Compound & Symmetry & Case & Theory & Result \\
\hline
AlN & P63mc & wurtzite structure, in shear on (0001) along [1-100], other stresses relaxed & r²SCAN & shortest Al–N bond length at peak stress among bonds present in the unstrained crystal 1.85 Å; maximum Al–N bond length at peak stress (bonds as defined in the unstrained crystal) 1.97 Å \\
gaseous Al(NEt2)3⁺ & - & doublet, cation of: tris(diethylamido)aluminium & ωB97X-D3(BJ) & minimum center–ligand bond length r(Al–N) 1.752 Å; longest Al(center)–N(ligand) distance 1.943 Å; minimum N-Al-N angle 109 degrees; ∠(N–Al–N)_max 142 degrees \\
GaN & P63mc & ordered alloy with Al on 1 of 2 Ga sites, wurtzite structure, neutral GaAlN2 cell of symmetry P3m1, Al fills whole (0001) planes, in shear on (10-10) along [-12-10], other stresses relaxed & r²SCAN & shortest Al–N bond length at peak stress among bonds present in the unstrained crystal 1.88 Å; maximum Al–N bond length at peak stress (bonds as defined in the unstrained crystal) 1.96 Å; shortest Ga–N bond length at peak stress among bonds present in the unstrained crystal 1.91 Å; maximum Ga–N bond length at peak stress (bonds as defined in the unstrained crystal) 1.98 Å \\
gaseous Al(Me-amd) & - & name: (N,N'-dimethylacetamidinato)aluminium & ωB97X-D3(BJ) & minimum center–ligand bond length r(Al–N) 2.018 Å; longest Al(center)–N(ligand) distance 2.025 Å; N–Al–N valence angle 65 degrees \\